gas-phase reaction CH3C(CH3)C(CH3)CH3 → CH3C(CH2)C(CH3)CH3 + H
functional: ωB97M-V//PBE0-D3(BJ) in PySCF
remark: not checked against measurements
reaction enthalpy at 298 K: 355.1 kJ/mol

a-InGaZnO (In:Ga:Zn = 2:3:1), O atom (bonded to 1 In, 1 Ga and 1 Zn; 3.70 Å from the defect) at interstitial H (charge +1; as a hydroxyl; nearest metals Ga at 2.4 Å, Zn at 2.8 Å, In at 2.8 Å, In at 3.4 Å and In at 3.5 Å)
functional: r2SCAN meta-GGA
remark: not checked against measurements; a learned potential made the glass; without the cell's charged background, about 0.2 eV higher per unit of positive charge; with the core hole its sign may differ
initial-state O 1s binding-energy shift (relative to its element's mean in the defect-free film): 0.38 eV
initial-state O 1s binding-energy shift (relative to the same atom without the defect): 0.18 eV

fluorinated α-phase Al2O3(0001) with 10.2 F per square nanometre, reaction Al* + 3 F* + 3 C2H6(g) → Al vacancy + Al(C2H5)3(g) + 3 HF(g) at a top Al atom (originally bonded to 3 F and 3 O), surface: rebuilt, cell area: 1.37 nm²
functional: rev-vdW-DF2//r2SCAN+rVV10
remark: r2SCAN+rVV10 missed its lab check on which materials etch; the starting site has a lower form; the surface has many rebuilt forms, and lower ones may exist
overall reaction energy per atom removed: 10.02 eV

gaseous Al2Cl6, name: aluminium trichloride dimer
functional: ωB97X-D3(BJ)
Al-Al distance: 3.129 Å
shortest Al-Cl distance: 2.072 Å

amorphous InGaZnO4 quenched at 270 K/ps, In atom (neighbours O at 2.06, 2.12, 2.15, 2.29, 2.31 and 2.45 Å; nearest metal Zn at 2.93 Å; 3.43 Å from the defect) at interstitial H (charge +1; as a hydroxyl; nearest metals Zn at 2.5 Å, Ga at 2.6 Å, In at 2.6 Å, Zn at 2.9 Å and In at 3.1 Å)
functional: LAK on r2SCAN geometries
remark: such values missed their lab check, which had only other elements; a learned potential made the glass
quadrupole coupling C_Q of ¹¹⁵In: 304 MHz
field-gradient asymmetry η: 0.86

Cu (space group Fm-3m), coherent twin boundary on (111), under 3% tensile strain along the plane's normal, counting the work against that constant stress
functional: r2SCAN meta-GGA
remark: not checked against measurements
fault energy: 20.0 mJ/m²

CH3CH2CHC adsorbed on NiAl(110) exposing both Al and Ni atoms
functional: rev-vdW-DF2
net Bader charge on the adsorbate: -1.26 e
work function change on adsorption (one adsorbate per 0.94 nm²): -0.47 eV
highest harmonic wavenumber of the adsorbate: 3012 cm-1

hydroxylated (001) surface of anatase TiO2 with 4.7 terminal OH groups per nm², Ti atom (in C6H15O3Ti; bonded to 3 O, and to 2 O of the surface) of the adsorbed product of the step O-Ti(OiPr)3* + H2O → O-Ti(OH)(OiPr)2* + iPrOH (earlier: Ti(OiPr)4 binds at O-H and loses OiPr as iPrOH), adsorption density 0.78 nm⁻²
functional: r2SCAN+rVV10
remark: the real surface's full reconstruction is left out; the product may have lower forms
shortest bond length Ti-O: 1.76 Å
longest bond length Ti-O: 2.03 Å
shortest bond length Ti-O (to the surface): 1.82 Å
longest bond length Ti-O (to the surface): 2.08 Å
height above the adsorbate-free surface's top heavy atom: 0.8 Å

e + InCl(OH) → Cl + In(OH)+ + 2e (dissociative ionization, gas phase)
functional: CCSD(T)//ωB97X-D3(BJ)
remark: not checked against measurements
thermochemical threshold energy at 0 K: 11.07 eV

Nb (space group Im-3m), V on Nb's site at the coherent twin boundary on (112), after sliding sideways from the ideal structure
functional: r2SCAN meta-GGA
magnetic moment of V (on the site nearest the fault plane): 1.39 μB
magnetic moment of V (far from the fault): 1.53 μB

Mo3B2 (space group P4/mbm)
functional: r2SCAN with spin–orbit coupling + Boltzmann transport
remark: the same calculation in r2SCAN missed its lab check
electron mean free path at 295 K, as ρλ over the phonon-limited resistivity (along a): 4.36 nm
electron mean free path at 295 K, as ρλ over the phonon-limited resistivity (along c): 3.78 nm
current-weighted electron mean free path at 295 K (along a): 4.87 nm
current-weighted electron mean free path at 295 K (along c): 4.34 nm

a-InGaZnO (In:Ga:Zn = 4:2:3), Zn atom (neighbours O at 1.90, 1.91, 2.07 and 2.42 Å; nearest metal Zn at 2.85 Å; 2.22 Å from the defect) at an O vacancy (charge +1; the missing O was bonded to 1 In, 1 Ga and 2 Zn; nearest metals Ga at 1.9 Å, Zn at 2.2 Å, Zn at 2.2 Å, In at 2.9 Å and Ga at 3.2 Å)
functional: HSE06 on r2SCAN geometries
remark: not checked against measurements; a learned potential made the glass; the isotropic part lacks core polarization; this form is never the stable one in HSE06
isotropic ⁶⁷Zn hyperfine coupling: 46.9 MHz
principal ⁶⁷Zn hyperfine value (smallest in size): 42.1 MHz
principal ⁶⁷Zn hyperfine value (middle in size): 42.7 MHz
principal ⁶⁷Zn hyperfine value (largest in size): 55.9 MHz

Ru(hfac) adsorbed on Ru(0001), hfac: hexafluoroacetylacetonate
functional: rev-vdW-DF2
shortest bond from adsorbate Ru to surface Ru: 2.31 Å
shortest bond from adsorbate C to surface Ru: 2.20 Å
shortest bond from adsorbate O to surface Ru: 2.03 Å
Ru-O bond length within the adsorbate: 1.91 Å
longest O-C bond length within the adsorbate: 1.39 Å
longest C-C bond length within the adsorbate: 1.53 Å

Sc- and V-codoped o-ZrO2 (Pca2₁), Sc at 6.25% and V at 6.25% of the cation sublattice, mechanically free, single Zr28Sc2V2O64 SQS, monodomain, long axis as 1, polarization as 3, sign of P taken from the fluorite reference
functional: r2SCAN+rVV10
clamped-ion piezoelectric constant e33: 0.59 C/m²
internal-strain part of the piezoelectric constant e33: -2.83 C/m²
clamped-ion elastic constant C33: 431 GPa

monoclinic ZrO2(-111), hydroxylated (4.5 bridging OH per nm²), bis(ethylcyclopentadienyl)ruthenium adsorbed on a full inhibitor layer of aniline (bound by aniline + OH* → C6H6N* + H2O; 2.3 per nm²), less one molecule per cell,, slab cell with a surface area of 1.33 nm²
functional: transition-state theory on HSE06-D3(BJ)//r2SCAN+rVV10
remark: not checked against measurements; with estimated vibrations
Arrhenius activation energy of molecular desorption (250 °C): 1.33 eV
log10 of the rate constant of molecular desorption in s⁻¹ (150 °C): 2.3
log10 of the rate constant of molecular desorption in s⁻¹ (250 °C): 5.4
log10 of the rate constant of molecular desorption in s⁻¹ (350 °C): 7.4

SnS2 monolayer on a polar single-layer CuInP2Se6 substrate, √3×√3/1×1 supercell, twist angle 30°, polar layer strained to match, its polarization pointing toward SnS2, which is on its Cu side
functional: rev-vdW-DF2
remark: not checked against measurements
valence band offset (SnS2's edge minus the polar layer's): -1.208 eV
valence band edge of SnS2 relative to the vacuum below the polar layer: -7.000 eV
conduction band edge of SnS2 relative to the vacuum below the polar layer: -5.449 eV